Computed values

GaSnTe (space group R-3m)
functional: r2SCAN+rVV10
K0: 29 GPa

Nb3AlC2 (space group No. 194)
functional: r²SCAN
K0: 213 GPa

Ca2NiGa (space group No. 160)
functional: r²SCAN
K0: 29 GPa

tellurium tetrafluoride (TeF4) (space group No. 19)
functional: r2SCAN+D4
K0: 14 GPa

Ta4NbW4 (space group I4/mmm)
functional: r²SCAN
K0: 246 GPa

enargite-type copper selenophosphate
functional: r²SCAN
K0: 72 GPa

Sc2Rh5Sb (space group No. 55)
functional: r²SCAN
K0: 188 GPa

Rh16Pt7Ge (space group Cm)
functional: r²SCAN
K0: 273 GPa

Cu2BeSiTe4 (space group I-42m)
functional: r²SCAN
K0: 59 GPa

Sr2BiFeS5 (space group No. 62)
functional: r2SCAN+rVV10
K0: 43 GPa

SrSe2O5 (space group P-1)
functional: r²SCAN
K0: 33 GPa

BiInS2 (space group P21/m)
functional: r²SCAN
K0: 47 GPa

Na3Mg2SbS6 (space group C2/m)
functional: r2SCAN+rVV10
K0: 52 GPa

Ga3AsTeSe2 (space group No. 8)
functional: r2SCAN+rVV10
K0: 47 GPa

Hf36Si17C18Sb (space group P-6m2)
functional: r²SCAN
K0: 170 GPa

Bi2TiO5 (space group No. 36)
functional: r²SCAN
K0: 40 GPa

Ac2BiO2 (space group No. 139)
functional: r²SCAN
K0: 58 GPa

CrSb3C8N8H20F24 (space group P1)
functional: r2SCAN+rVV10
K0: 19 GPa

lithium hexafluorogermanate (Li2GeF6) (space group No. 150)
functional: r²SCAN
K0: 50 GPa

Ni7BeSi16 (space group Fm-3m)
functional: r²SCAN
K0: 149 GPa

Li3MnNb4O12 (space group P1)
functional: r²SCAN
K0: 138 GPa

NbSiAs (space group No. 129)
functional: r²SCAN
K0: 159 GPa

TiBe4 (space group No. 139)
functional: r²SCAN
K0: 126 GPa

Nb2FeCo3 (space group No. 194)
functional: r²SCAN
K0: 185 GPa